Crystal & Symmetry & System & Functional & Remark & Result \\
\hline
TaTiCrO$_{6}$ & P4$_{2}$nm & - & r2SCAN+U & - & crystal density 6.48 g/cm³; energy above the convex hull of competing phases -1 meV per atom \\
La2SnTe & I41/amd & (001) surface & r2SCAN+rVV10 & - & surface energy σ 0.67 J/m2 \\
Al$_{2}$CoFe$_{4}$ & R-3m & - & r²SCAN & - & mean atomic volume 12.0 Å3/atom \\
MgBa$_{3}$O & Pm-3m & - & r²SCAN & - & mean atomic volume 35.1 Å3/atom \\
(112) AlFeMn$_{2}$ surface & Imm2 & - & RPBE & on the first side of (112), next to Fe and Mn & dissociation barrier of adsorbed N$_{2}$ (RPBE) 1.02 eV; DFT-RPBE N$_{2}$ dissociation barrier starting from the gas-phase molecule 0.58 eV; DFT-RPBE transition state energy for dissociative chemisorption of N$_{2}$ 0.584 eV \\
FeMn$_{2}$Ge$_{3}$ & Cmmm & face: (1 1 0), element: Ge & r²SCAN & - & E$_{surf}$ of the energetically most favourable (110) termination 1.23 J/m2; Φ_(110) (most stable termination) 4.55 eV; fraction of the (110) surface made up of germanium when viewed from the top 74 % \\
MoHf$_{4}$N$_{4}$ & I4/m & - & r2SCAN+rVV10 & - & mean atomic volume 12.2 Å3/atom \\
La3MnGaSe7 & P63 & - & r2SCAN+rVV10 & - & crystal density 5.92 g/cm³; energy above the convex hull of competing phases -32 meV per atom; cohesive energy E$_{c}$ 4.98 eV/atom \\
(105) Pd$_{2}$BaSb$_{2}$ surface & I4/mmm & - & r2SCAN+rVV10 & - & surface energy σ 0.79 J/m2 \\
GaZnAgSe$_{3}$ & Cm & - & the study of doping limits (r2SCAN+rVV10, against HSE06's band edges) & - & CBM energy minus n-type Fermi-level pinning energy 0.36 eV; p-type pinning energy relative to the VBM -0.09 eV \\
BiOS & I4/mmm & - & r2SCAN+rVV10 & - & crystal density 7.64 g/cm³; energy above the convex hull of competing phases 81 meV per atom; cohesive energy E$_{c}$ 3.75 eV/atom \\
Mo$_{2}$AlNaO$_{8}$ & C2/c & - & r2SCAN+rVV10 & - & E$_{f}$ -2.44 eV/atom \\